crystal  symmetry  theory  remark  energy of mixing ΔE_mix (reference states: SrRu2Ge2 and SrNi2Ge2, both in space group I4/mmm) [meV atom⁻¹]
SrNiRuGe2  F222  r2SCAN  doubtful: the cell and its end members may not have kept one structure  -6.063